{"compound": "InAl7N8", "space_group": "Cm", "system": "Zn on Al's site, an ordered alloy, on the 4b site with 4 N neighbours at a mean 1.90 Å", "method": "r2SCAN with HSE06 band edges + a polaron self-interaction correction", "remark": "may be too deep; the host's gap may be too narrow; this method missed its lab check", "transition level above valence band (0/-1) [eV]": 1.21, "transition level below conduction band (0/-1) [eV]": 3.32}